Relaxed structures from a DFT study of As on Ga's site near the interface of HfO2 on GaAs(110)

They can include metastable forms and reference structures, such as a clean host or a free molecule. Learned potentials proposed many of the starting structures, and made any amorphous part.

A periodic cell (As49Ga47H4Hf39O78, charge +2), relaxed in r2SCAN:
217
Lattice="11.3358 0 0 0 12.0234 0 -0.0142 0.5917 27.5038" pbc="T T T"
As 7.01 0.155 0.041
Ga 8.154 2.317 0.135
As 6.916 4.459 0.316
As 6.988 8.405 0.308
As 1.352 4.152 0.448
As 1.254 0.083 0.467
Ga 2.804 2.103 0.472
Ga 8.513 10.266 0.546
Ga 8.357 6.439 0.657
As 2.784 10.174 0.655
Ga 2.688 6.159 0.762
As 1.283 8.207 0.78
Ga 5.795 0.25 2.207
As 9.81 2.244 2.198
As 4.282 2.201 2.423
Ga 11.278 4.183 2.441
Ga 5.645 4.261 2.407
Ga 5.77 8.311 2.405
Ga 11.283 0.264 2.522
As 9.901 6.228 2.537
As 4.323 6.31 2.52
As 4.248 10.291 2.596
As 9.895 10.297 2.572
Ga 11.204 8.269 2.752
Ga 8.499 2.2 4.305
As 7.052 0.214 4.357
Ga 2.888 2.23 4.444
As 1.432 4.224 4.405
As 7.065 4.211 4.421
As 1.4 0.279 4.502
Ga 2.852 6.234 4.488
Ga 8.461 6.221 4.509
As 7.067 8.252 4.494
Ga 8.468 10.251 4.539
As 1.424 8.242 4.603
Ga 2.778 10.278 4.571
Ga 5.677 0.213 6.387
As 9.903 2.232 6.352
Ga 0.016 4.216 6.402
Ga 11.326 0.232 6.517
As 4.257 2.216 6.471
Ga 5.683 4.2 6.454
As 4.265 6.224 6.496
As 9.909 6.217 6.483
Ga 5.666 8.23 6.492
As 4.25 10.248 6.506
As 9.928 10.245 6.512
Ga 11.321 8.215 6.578
As 7.112 0.194 8.368
Ga 8.514 2.204 8.379
As 1.45 4.217 8.387
As 1.405 0.211 8.527
Ga 2.847 2.188 8.482
As 7.081 4.209 8.465
Ga 2.87 6.204 8.518
Ga 8.504 6.205 8.488
As 1.432 8.212 8.544
As 7.091 8.229 8.486
Ga 2.83 10.226 8.512
Ga 8.535 10.206 8.532
As 9.981 2.218 10.348
Ga 0.074 4.202 10.384
Ga 5.683 12.193 10.355
As 4.244 2.165 10.486
Ga 5.636 4.176 10.466
As 4.267 6.222 10.535
As 9.93 6.181 10.471
Ga 5.661 8.235 10.482
As 4.212 10.228 10.504
As 9.993 10.179 10.529
Ga 0.052 8.138 10.575
Ga 0.032 12.212 10.588
As 7.3 12.187 12.193
Ga 8.519 2.27 12.282
As 1.538 4.166 12.336
As 7.04 4.185 12.449
Ga 8.402 6.194 12.394
As 7.043 8.221 12.473
Ga 8.579 10.11 12.543
Ga 2.754 10.196 12.531
Ga 2.92 2.118 12.598
As 1.466 8.11 12.59
Ga 2.992 6.124 12.677
As 1.377 12.224 12.672
Ga 5.711 12.06 13.936
As 10.035 2.335 14.221
Ga 0.022 4.486 14.175
As 9.685 6.214 14.433
Ga 11.188 8.161 14.441
As 4.199 10.199 14.414
Ga 5.676 8.208 14.539
As 4.378 2.036 14.55
Ga 5.722 4.121 14.555
As 4.336 6.15 14.748
As 9.814 10.178 14.689
Ga 11.124 12.221 14.662
H 8.996 2.397 15.321
O 1.23 5.079 15.405
O 6.572 11.687 15.561
H 6.631 8.438 15.748
O 7.035 4.09 15.971
O 0.422 7.997 16.314
O 0.072 0.705 16.529
Hf 4.376 11.922 16.614
Hf 8.339 5.588 16.767
Hf 1.567 6.24 16.858
O 8.676 7.884 17.23
Hf 10.271 9.051 17.344
O 9.042 3.785 17.357
Hf 7.244 11.581 17.371
O 3.085 1.174 17.475
O 5.856 1.157 17.461
O 6.543 6.265 17.453
O 2.766 10.739 17.471
Hf 6.922 2.838 17.65
O 3.27 7.468 17.605
O 8.524 1.278 17.736
Hf 10.386 2.309 17.708
O 5.398 10.462 17.681
O 5.076 3.749 17.842
O 2.871 4.904 17.776
O 8.987 10.629 17.857
O 0.192 5.481 18.009
Hf 4.651 5.9 18.043
Hf 1.291 12.156 18.062
O 1.076 2.427 18.232
Hf 3.192 2.993 18.407
Hf 3.762 9.277 18.441
O 0.149 10.363 18.615
O 8.728 5.948 18.761
Hf 7.446 7.577 18.938
O 10.69 7.911 19.04
O 10.8 0.874 19.16
O 5.3 7.742 19.225
O 7.185 11.757 19.493
Hf 10.563 5.904 19.642
Hf 9.273 11.682 19.642
O 7.146 3.199 19.684
O 10.433 3.416 19.698
O 2.234 9.046 19.846
O 1.905 0.622 20.003
O 4.395 2.044 20.037
O 4.929 5.162 20.007
O 7.769 9.252 19.979
O 2.275 3.633 20.118
O 4.284 10.461 20.165
Hf 0.225 9.142 20.346
Hf 0.705 2.321 20.507
O 7.264 6.763 20.796
Hf 6.366 10.461 20.757
Hf 8.784 3.38 20.943
O 8.9 1.26 20.959
Hf 5.535 3.378 21.032
O 0.689 6.32 21.024
Hf 3.618 12.416 21.043
O 10.219 10.592 21.057
O 9.434 5.265 21.247
Hf 5.286 6.753 21.243
O 3.3 6.968 21.373
Hf 2.272 5.106 21.567
O 10.099 8.022 21.639
Hf 3.159 9.056 21.726
O 5.327 8.802 21.828
O 5.421 11.933 21.865
O 0.86 3.662 22.125
O 7.234 4.296 22.134
O 0.069 1.303 22.213
O 1.181 8.833 22.216
O 4.072 4.179 22.286
O 7.76 11.015 22.302
O 2.877 10.953 22.424
Hf 8.169 6.233 22.569
O 3.133 1.503 22.652
Hf 9.237 9.552 22.694
O 5.933 2.292 22.755
Hf 9.532 0.808 22.866
O 9.352 2.968 22.887
Hf 0.185 7.211 23.03
O 5.886 6.428 23.155
O 7.766 8.238 23.218
O 1.743 5.858 23.374
Hf 6.252 12.206 23.634
O 9.948 6.083 23.669
O 3.618 8.473 23.779
O 10.077 11.116 23.806
Hf 0.518 2.64 23.884
Hf 5.831 8.545 23.905
Hf 4.201 3.016 24.008
Hf 7.587 3.182 24.027
O 7.884 1.156 24.128
Hf 2.971 11.986 24.123
O 10.281 8.619 24.163
O 7.778 5.336 24.495
O 6.011 10.428 24.455
O 4.627 0.96 24.642
O 2.278 3.3 24.627
O 10.391 1.456 24.746
O 1.376 0.793 24.759
O 3.97 5.014 24.902
O 5.905 3.515 25.038
O 0.05 4.346 25.024
O 0.93 7.386 25.109
Hf 5.804 5.65 25.25
Hf 2.014 5.332 25.295
O 0.998 10.054 25.349
Hf 9.663 5.224 25.479
Hf 2.585 8.67 25.454
O 3.621 10.527 25.452
H 4.607 10.532 25.476
Hf 11.094 11.74 25.476
O 5.73 7.568 25.572
O 8.759 3.439 25.843
Hf 10.755 8.645 26.059
O 3.095 6.965 26.394
O 9.708 6.944 26.605
O 9.937 10.428 26.631
H 3.726 2.634 26.719

A periodic cell (As49Ga47H4Hf39O78, charge +1, net moment 1 μB), relaxed in r2SCAN:
217
Lattice="11.3358 0 0 0 12.0234 0 -0.0142 0.5917 27.5038" pbc="T T T"
Ga 8.178 2.295 0.081
As 1.234 0.137 0.338
As 6.865 4.385 0.284
As 1.335 4.057 0.443
Ga 2.859 2.072 0.474
Ga 8.691 10.379 0.472
Ga 8.48 6.167 0.61
As 7.324 8.33 0.639
As 1.274 8.057 0.705
Ga 2.688 6.032 0.773
As 2.028 10.214 1.623
Ga 5.868 0.237 2.177
As 9.756 2.249 2.206
Ga 11.274 0.319 2.433
Ga 5.663 4.195 2.42
As 4.302 2.144 2.453
Ga 11.306 4.113 2.458
As 4.317 6.225 2.526
Ga 5.712 8.233 2.494
As 4.348 10.273 2.464
As 9.905 6.132 2.567
As 9.956 10.269 2.554
Ga 11.215 8.172 2.701
Ga 8.491 2.184 4.324
As 1.414 0.245 4.449
As 7.067 0.181 4.355
As 1.455 4.178 4.414
As 7.054 4.171 4.446
Ga 2.905 2.181 4.471
Ga 2.843 6.209 4.502
Ga 8.455 6.167 4.521
As 7.094 8.22 4.51
Ga 8.498 10.234 4.505
Ga 2.875 10.267 4.497
As 1.452 8.228 4.564
Ga 5.692 0.189 6.39
As 9.918 2.205 6.35
Ga 0.024 4.192 6.401
Ga 0.015 0.209 6.473
As 4.268 2.185 6.491
Ga 5.67 4.185 6.467
As 4.269 6.209 6.499
As 9.928 6.199 6.474
Ga 0.014 8.203 6.541
Ga 5.677 8.217 6.498
As 4.265 10.228 6.507
As 9.943 10.22 6.492
As 7.122 0.18 8.373
Ga 8.52 2.195 8.371
As 1.455 4.206 8.386
As 1.404 0.198 8.509
Ga 2.844 2.176 8.487
As 7.089 4.198 8.461
Ga 2.868 6.202 8.513
Ga 8.515 6.195 8.474
As 1.438 8.204 8.53
As 7.103 8.217 8.486
Ga 2.836 10.221 8.497
Ga 8.55 10.198 8.51
As 9.98 2.216 10.344
Ga 0.073 4.203 10.377
Ga 5.684 12.194 10.354
As 4.245 2.164 10.487
Ga 5.637 4.179 10.454
As 4.266 6.222 10.529
As 9.934 6.181 10.462
Ga 5.661 8.238 10.471
As 4.208 10.228 10.501
As 9.994 10.178 10.518
Ga 0.055 8.144 10.554
Ga 0.032 12.214 10.568
As 7.286 12.194 12.209
Ga 8.512 2.278 12.271
As 1.536 4.174 12.329
As 7.039 4.197 12.438
Ga 8.397 6.211 12.374
As 7.038 8.236 12.466
Ga 8.579 10.123 12.523
Ga 2.745 10.204 12.52
Ga 2.921 2.129 12.595
As 1.46 8.117 12.579
Ga 2.987 6.138 12.665
As 1.374 12.235 12.657
Ga 5.683 12.072 13.943
As 10.032 2.346 14.208
Ga 0.009 4.502 14.154
As 9.682 6.236 14.412
Ga 11.184 8.185 14.429
As 4.168 10.214 14.422
Ga 5.714 4.147 14.534
Ga 5.666 8.236 14.524
As 4.368 2.06 14.555
Ga 11.127 12.231 14.647
As 4.328 6.175 14.74
As 9.805 10.194 14.675
H 8.986 2.413 15.299
O 1.204 5.094 15.393
O 6.503 11.67 15.589
H 6.614 8.472 15.738
O 7.038 4.117 15.942
O 0.409 8.025 16.309
O 0.085 0.718 16.512
Hf 4.38 11.921 16.637
Hf 8.338 5.621 16.741
Hf 1.562 6.258 16.84
O 8.669 7.894 17.202
O 9.063 3.821 17.314
Hf 10.251 9.066 17.339
O 6.534 6.294 17.413
Hf 7.254 11.618 17.381
O 3.083 1.192 17.455
O 5.859 1.192 17.459
O 2.745 10.75 17.479
Hf 6.93 2.866 17.614
O 3.235 7.488 17.61
O 8.532 1.316 17.666
Hf 10.393 2.338 17.661
O 2.885 4.919 17.712
O 5.09 3.776 17.826
O 5.387 10.511 17.783
O 8.998 10.664 17.81
O 0.203 5.513 18.012
Hf 4.642 5.937 18.004
Hf 1.299 12.185 18.062
O 1.084 2.46 18.202
Hf 3.209 3.017 18.382
Hf 3.708 9.286 18.481
O 8.715 5.961 18.739
O 0.089 10.412 18.665
Hf 7.418 7.583 18.919
O 10.646 7.931 19.041
O 10.809 0.928 19.132
O 5.28 7.761 19.205
O 7.257 11.804 19.478
O 7.162 3.213 19.648
Hf 10.549 5.924 19.633
Hf 9.324 11.691 19.616
O 10.426 3.458 19.674
O 2.163 9.052 19.852
O 7.704 9.29 19.869
O 1.929 0.667 19.988
O 4.333 2.131 20.033
O 2.249 3.744 20.047
O 4.943 5.216 19.957
O 4.192 10.391 20.219
Hf 0.724 2.4 20.449
Hf 0.178 9.145 20.367
Hf 6.278 10.487 20.637
O 7.253 6.82 20.804
Hf 8.778 3.396 20.929
O 8.942 1.254 20.975
Hf 5.53 3.436 20.952
O 0.667 6.375 21.03
O 10.154 10.594 21.078
Hf 3.494 0.547 21.241
O 9.412 5.284 21.215
Hf 5.266 6.779 21.251
O 3.291 7.039 21.376
Hf 2.272 5.161 21.545
O 5.439 12.125 21.595
O 10.046 8.03 21.67
Hf 3.136 9.138 21.745
O 5.314 8.814 21.824
O 0.172 1.273 22.105
O 0.913 3.676 22.123
O 7.225 4.344 22.106
O 4.114 4.276 22.226
O 1.145 8.906 22.23
O 7.568 10.885 22.305
O 2.934 1.821 22.614
Hf 8.181 6.27 22.564
O 3.076 11.028 22.602
O 5.958 2.326 22.7
Hf 9.191 9.571 22.717
Hf 9.666 0.895 22.871
O 9.33 2.995 22.853
Hf 0.2 7.235 23.054
O 5.878 6.491 23.167
O 7.728 8.272 23.291
O 1.782 5.888 23.365
Hf 6.28 12.286 23.388
O 9.996 6.036 23.598
Hf 0.944 2.413 23.772
O 3.568 8.585 23.818
O 10.043 11.133 23.792
Hf 5.773 8.643 23.887
Hf 4.235 3.055 23.956
Hf 7.597 3.194 23.995
O 7.923 1.147 24.061
O 10.224 8.584 24.171
O 5.53 10.605 24.213
O 4.68 1.018 24.542
O 7.82 5.333 24.475
O 10.698 1.446 24.632
Hf 3.437 11.495 24.573
O 1.695 12.48 24.701
O 2.439 3.226 24.841
O 4.008 5.064 24.777
O 0.19 4.218 24.905
O 5.928 3.553 25.013
Hf 5.824 5.699 25.18
O 0.852 7.247 25.164
Hf 2.037 5.277 25.273
O 0.938 9.854 25.306
Hf 9.822 5.096 25.368
Hf 11.291 11.652 25.384
O 5.734 7.633 25.558
Hf 2.596 8.58 25.576
O 8.815 3.389 25.795
Hf 10.734 8.567 26.053
O 3.485 10.246 26.078
O 3.114 6.804 26.42
O 9.733 6.779 26.578
O 10.006 10.43 26.605
H 3.881 2.601 26.816
H 6.388 8.888 26.962
As 7.033 0.716 27.485

A periodic cell (As49Ga47H4Hf39O78, charge +1, net moment 1 μB), relaxed in r2SCAN:
217
Lattice="11.3358 0 0 0 12.0234 0 -0.0142 0.5917 27.5038" pbc="T T T"
As 6.995 0.14 -0.001
Ga 8.193 2.287 0.129
As 6.908 4.397 0.318
Ga 2.819 2.042 0.448
As 1.356 4.093 0.419
As 1.278 12.029 0.443
Ga 8.562 10.337 0.483
As 7.167 8.32 0.562
As 2.773 10.03 0.606
Ga 8.441 6.266 0.676
Ga 2.666 6.115 0.755
As 1.222 8.118 0.8
Ga 5.795 0.2 2.202
As 9.812 2.181 2.192
As 4.273 2.141 2.416
Ga 11.3 4.106 2.438
Ga 5.641 4.201 2.43
Ga 11.294 0.2 2.482
As 4.281 6.22 2.528
Ga 5.655 8.239 2.491
As 9.91 6.144 2.591
As 4.219 10.243 2.572
As 9.862 10.232 2.571
Ga 11.178 8.209 2.767
Ga 8.485 2.155 4.307
As 7.025 0.167 4.361
As 7.042 4.143 4.441
As 1.419 4.159 4.416
As 1.371 0.218 4.495
Ga 2.872 2.165 4.45
Ga 8.429 6.15 4.534
Ga 2.813 6.185 4.511
As 7.062 8.196 4.508
Ga 8.44 10.221 4.543
As 1.404 8.195 4.609
Ga 2.764 10.236 4.565
Ga 5.648 0.18 6.399
As 9.876 2.183 6.359
Ga 11.321 4.17 6.414
Ga 11.3 0.198 6.515
As 4.226 2.167 6.484
Ga 5.645 4.162 6.47
As 4.24 6.176 6.503
As 9.89 6.172 6.495
Ga 5.63 8.193 6.502
As 4.226 10.205 6.508
As 9.903 10.2 6.516
Ga 11.297 8.184 6.582
Ga 8.475 2.184 8.384
As 1.421 4.184 8.397
As 7.081 12.184 8.381
Ga 2.807 2.163 8.494
As 7.049 4.175 8.476
Ga 2.832 6.184 8.522
Ga 8.471 6.178 8.495
As 1.413 8.177 8.544
As 7.064 8.196 8.491
Ga 2.797 10.207 8.509
Ga 8.505 10.185 8.531
As 1.375 12.2 8.529
As 9.947 2.2 10.353
Ga 0.034 4.192 10.389
Ga 5.644 12.188 10.357
As 4.209 2.15 10.501
Ga 5.598 4.171 10.471
As 4.232 6.201 10.542
As 9.905 6.166 10.478
Ga 5.618 8.226 10.482
As 4.178 10.213 10.507
As 9.968 10.153 10.533
Ga 0.025 8.136 10.562
Ga 11.325 12.204 10.579
As 7.263 12.18 12.203
Ga 8.474 2.274 12.273
As 1.496 4.161 12.351
Ga 8.366 6.2 12.387
As 7.005 4.185 12.462
As 7.005 8.215 12.476
Ga 8.543 10.113 12.522
Ga 2.722 10.207 12.529
Ga 2.883 2.125 12.604
As 1.442 8.11 12.589
Ga 2.947 6.131 12.672
As 1.345 12.224 12.666
Ga 5.675 12.103 13.934
As 9.989 2.324 14.226
Ga 11.308 4.477 14.18
As 9.66 6.229 14.432
Ga 11.167 8.182 14.429
As 4.163 10.224 14.425
Ga 5.633 8.228 14.532
As 4.329 2.055 14.582
Ga 5.682 4.151 14.555
Ga 11.106 12.221 14.648
As 9.777 10.184 14.702
As 4.276 6.169 14.774
H 8.938 2.378 15.314
O 1.165 5.022 15.448
O 6.546 11.708 15.568
H 6.596 8.447 15.742
O 7.024 4.119 15.979
O 0.425 7.998 16.312
O 0.083 0.721 16.53
Hf 4.383 11.939 16.601
Hf 8.336 5.601 16.755
Hf 1.592 6.247 16.82
O 8.682 7.919 17.241
O 9.059 3.803 17.343
Hf 10.282 9.077 17.326
Hf 7.245 11.596 17.365
O 3.107 1.182 17.502
O 5.876 1.181 17.466
O 6.553 6.3 17.466
O 2.778 10.755 17.482
Hf 6.937 2.858 17.645
O 3.287 7.495 17.63
Hf 10.402 2.323 17.686
O 5.413 10.479 17.687
O 8.544 1.293 17.752
O 2.896 4.923 17.764
O 5.1 3.774 17.867
O 8.993 10.65 17.87
O 0.255 5.527 18.047
Hf 4.662 5.933 18.047
Hf 1.306 12.178 18.058
O 1.093 2.451 18.229
Hf 3.213 3.018 18.393
Hf 3.782 9.303 18.447
O 0.168 10.387 18.61
O 8.75 5.968 18.754
Hf 7.468 7.599 18.94
O 10.698 7.95 19.046
O 10.82 0.902 19.159
O 5.32 7.772 19.249
O 7.193 11.78 19.5
Hf 10.585 5.951 19.638
Hf 9.285 11.717 19.63
O 7.172 3.232 19.683
O 10.452 3.44 19.692
O 2.259 9.083 19.868
O 1.92 0.644 20.007
O 4.427 2.065 20.035
O 4.942 5.199 20.018
O 7.784 9.269 20.002
O 2.308 3.654 20.112
O 4.313 10.493 20.17
Hf 0.246 9.178 20.34
Hf 0.727 2.349 20.49
O 7.284 6.785 20.806
Hf 6.387 10.485 20.768
Hf 8.811 3.412 20.933
O 8.914 1.291 20.96
Hf 5.559 3.41 21.017
O 0.714 6.35 21.032
Hf 3.648 12.439 21.017
O 10.233 10.623 21.051
O 9.462 5.296 21.25
Hf 5.308 6.786 21.257
O 3.323 7.001 21.391
Hf 2.297 5.132 21.556
O 10.122 8.046 21.642
Hf 3.177 9.084 21.748
O 5.345 8.833 21.857
O 5.426 11.939 21.901
O 0.889 3.688 22.114
O 7.257 4.336 22.132
O 0.09 1.331 22.203
O 1.198 8.864 22.228
O 4.104 4.218 22.286
O 7.783 11.046 22.313
O 2.878 10.989 22.408
O 3.167 1.547 22.628
Hf 8.202 6.262 22.57
O 5.97 2.325 22.744
Hf 9.261 9.578 22.689
Hf 9.558 0.833 22.857
O 9.379 2.998 22.882
Hf 0.217 7.235 23.028
O 5.899 6.47 23.188
O 7.787 8.269 23.219
O 1.773 5.878 23.371
Hf 6.288 12.225 23.648
O 9.979 6.107 23.67
O 3.652 8.498 23.824
O 10.108 11.138 23.796
Hf 0.551 2.662 23.868
Hf 5.862 8.574 23.936
Hf 4.236 3.054 23.999
Hf 7.608 3.21 24.007
O 7.915 1.188 24.125
Hf 3.002 12.049 24.083
O 10.299 8.637 24.163
O 7.808 5.358 24.495
O 6.072 10.453 24.498
O 4.665 1.006 24.63
O 2.314 3.325 24.614
O 1.394 0.808 24.742
O 10.419 1.48 24.74
O 4.003 5.051 24.912
O 5.936 3.557 25.033
O 0.085 4.36 25.001
O 0.962 7.408 25.113
Hf 2.047 5.364 25.291
Hf 5.84 5.685 25.257
O 1 10.058 25.385
O 3.645 10.593 25.387
H 4.631 10.591 25.416
Hf 9.698 5.218 25.466
Hf 2.608 8.723 25.503
Hf 11.12 11.764 25.471
O 5.864 7.614 25.634
O 8.786 3.446 25.837
Hf 10.771 8.647 26.057
O 3.13 6.993 26.407
O 9.733 6.924 26.613
O 9.929 10.439 26.611
H 3.745 2.593 26.697

A periodic cell (As49Ga47H4Hf39O78), relaxed in r2SCAN:
217
Lattice="11.3358 0 0 0 12.0234 0 -0.0142 0.5917 27.5038" pbc="T T T"
Ga 8.121 2.298 0.091
As 6.905 4.486 0.234
As 1.261 0.209 0.384
As 2.768 10.252 0.4
Ga 8.721 10.335 0.419
Ga 2.862 2.201 0.464
As 1.55 4.363 0.502
Ga 8.558 6.283 0.58
As 7.269 8.362 0.617
As 1.21 8.384 0.89
Ga 2.718 6.498 1.073
As 9.823 2.322 2.144
Ga 5.818 0.239 2.182
Ga 11.311 0.346 2.445
As 4.327 2.216 2.418
Ga 0 4.255 2.403
Ga 5.676 4.286 2.413
As 4.213 10.337 2.423
As 9.962 6.302 2.549
Ga 5.662 8.331 2.516
As 9.858 10.411 2.583
As 4.35 6.296 2.764
Ga 11.193 8.424 2.82
Ga 8.52 2.268 4.283
As 7.038 0.289 4.35
Ga 2.902 2.257 4.445
As 1.43 4.241 4.415
As 7.088 4.255 4.423
As 1.397 0.316 4.458
Ga 8.465 6.278 4.495
As 7.082 8.323 4.508
Ga 2.79 10.322 4.478
Ga 8.445 10.351 4.556
Ga 2.814 6.265 4.652
As 1.418 8.291 4.654
As 9.896 2.256 6.346
Ga 5.657 0.273 6.386
Ga 11.33 4.248 6.407
Ga -0.002 0.277 6.493
As 4.245 2.261 6.482
Ga 5.673 4.252 6.459
As 9.907 6.261 6.477
Ga 5.655 8.287 6.5
As 4.238 10.293 6.451
As 9.92 10.291 6.519
As 4.267 6.263 6.594
Ga 11.312 8.274 6.612
As 7.085 0.226 8.376
Ga 8.487 2.243 8.369
As 1.429 4.253 8.392
As 1.393 0.244 8.515
Ga 2.819 2.235 8.49
As 7.068 4.239 8.469
Ga 8.484 6.247 8.479
As 7.076 8.268 8.494
Ga 2.817 10.274 8.474
Ga 8.518 10.258 8.532
Ga 2.841 6.25 8.579
As 1.425 8.247 8.568
As 9.955 2.242 10.338
Ga 0.036 4.239 10.375
Ga 5.648 12.236 10.357
As 4.214 2.199 10.497
Ga 5.606 4.217 10.466
As 9.909 6.215 10.468
Ga 5.628 8.278 10.483
As 9.97 10.206 10.539
As 4.181 10.26 10.489
Ga 0.002 0.227 10.57
As 4.244 6.251 10.58
Ga 0.026 8.188 10.576
As 7.256 12.216 12.212
Ga 8.486 2.299 12.263
As 1.498 4.192 12.33
Ga 8.365 6.23 12.379
As 7.014 4.209 12.451
As 7.01 8.249 12.478
Ga 2.714 10.235 12.516
Ga 8.54 10.152 12.528
Ga 2.885 2.156 12.603
As 1.427 8.14 12.605
Ga 2.94 6.161 12.695
As 1.341 12.254 12.664
Ga 5.663 12.125 13.947
As 9.999 2.336 14.21
Ga 11.299 4.488 14.151
As 9.641 6.226 14.431
Ga 11.139 8.185 14.441
As 4.158 10.238 14.403
Ga 5.669 4.157 14.533
Ga 5.629 8.246 14.53
As 4.311 2.075 14.587
As 9.752 10.201 14.716
Ga 11.1 12.226 14.661
As 4.284 6.181 14.777
H 8.942 2.425 15.284
O 1.188 5.054 15.378
O 6.514 11.677 15.574
H 6.58 8.459 15.748
O 6.99 4.109 15.971
O 0.393 7.975 16.306
O 0.072 0.686 16.534
Hf 4.381 11.901 16.63
Hf 8.313 5.569 16.761
Hf 1.566 6.228 16.803
O 8.633 7.868 17.23
O 9.045 3.771 17.335
Hf 10.245 9.049 17.338
Hf 7.288 11.593 17.355
O 3.066 1.145 17.487
O 5.836 1.158 17.452
O 6.508 6.261 17.482
O 2.782 10.712 17.473
O 8.477 1.295 17.608
Hf 6.896 2.831 17.619
O 3.257 7.464 17.621
Hf 10.35 2.232 17.722
O 2.851 4.875 17.734
O 5.407 10.451 17.719
O 5.051 3.747 17.888
O 0.198 5.47 17.97
Hf 4.608 5.896 18.04
O 9.001 10.629 17.96
Hf 1.277 12.091 18.079
O 1.053 2.356 18.276
Hf 3.175 2.964 18.399
Hf 3.776 9.273 18.455
O 0.243 10.238 18.53
O 8.703 5.907 18.763
Hf 7.429 7.56 18.931
O 10.601 7.858 19.024
O 10.75 0.763 19.168
O 5.269 7.757 19.271
O 7.119 11.837 19.438
Hf 10.555 5.847 19.592
O 7.103 3.209 19.651
O 10.419 3.381 19.668
Hf 9.19 11.582 19.845
O 2.285 9.017 19.858
O 7.67 9.269 19.922
O 1.937 0.551 20.02
O 4.839 5.216 20.031
O 4.383 2.017 20.064
O 2.255 3.651 20.094
O 4.256 10.514 20.209
Hf 0.256 9.044 20.285
Hf 0.707 2.276 20.472
Hf 6.332 10.549 20.69
O 7.249 6.752 20.803
O 8.931 1.335 20.911
Hf 8.732 3.364 20.892
Hf 5.47 3.436 20.993
O 0.702 6.348 20.952
O 10.367 10.438 21.034
O 9.473 5.21 21.247
Hf 3.583 12.45 21.175
Hf 5.264 6.805 21.26
Hf 2.243 5.07 21.598
O 3.299 7.012 21.558
O 10.006 7.936 21.691
Hf 3.133 9.111 21.759
O 8.143 11.151 21.786
O 5.345 8.863 21.911
O 11.315 1.242 22.129
O 0.832 3.62 22.115
O 7.132 4.299 22.079
O 5.452 11.778 22.091
O 1.167 8.816 22.165
O 4.02 4.204 22.319
O 2.796 1.73 22.455
Hf 8.214 6.183 22.529
O 2.856 11.018 22.53
O 5.808 2.237 22.69
Hf 9.176 9.582 22.785
Hf 9.41 0.823 22.874
O 9.125 2.937 22.877
Hf 0.14 7.213 22.931
O 5.821 6.494 23.183
O 7.864 8.055 23.261
O 1.6 5.809 23.395
Hf 0.779 2.29 23.726
O 9.98 6.022 23.709
Hf 4.072 2.636 23.824
O 10.088 11.124 23.786
Hf 6.003 8.785 23.877
O 3.391 8.857 23.87
Hf 7.404 3.126 23.958
O 7.343 10.296 24
Hf 6.111 11.955 23.957
O 7.74 1.115 24.127
O 10.518 8.6 24.171
O 7.725 5.283 24.44
Hf 2.989 11.029 24.514
O 4.309 0.765 24.567
O 10.524 1.434 24.647
O 2.372 3.31 24.645
O 1.578 12.549 24.595
O 5.575 3.674 24.841
O 4.998 10.431 24.775
O 11.275 4.098 25.047
Hf 5.744 5.673 25.102
Hf 1.668 5.065 25.299
O 3.689 5.731 25.349
Hf 9.588 5.109 25.43
O 5.494 7.655 25.449
O 1.24 10.102 25.352
Hf 11.22 11.698 25.392
O 1.268 7.21 25.488
Hf 3.325 7.713 25.515
O 8.593 3.348 25.764
Hf 11.091 8.563 26.059
O 9.831 6.873 26.537
O 10.102 10.35 26.593
H 3.805 2.728 26.733
H 6.354 8.942 26.925
O 3.678 8.083 27.315
As 7.02 0.697 27.475
